* Tl3AsS3 (R3m, No. 160), +1.6% equibiaxial strain in (0001): LDA calculated VBM–CBM gap 0.44 eV
* ZnInGaSnN4 (Amm2), Cm order with 50% unlike pairs: AM05 (remark: doubtful: it includes the strain energy of another functional's geometry) total-energy difference E − E(ordered Pm) 18.36 meV/atom
* Pd3In4 (R-3m, No. 166): r²SCAN ΔE_f -0.44 eV/atom
* C2Cl3N (Cmc21), at 3 GPa: HSE06+D3 V/N 18.0 Å^3/atom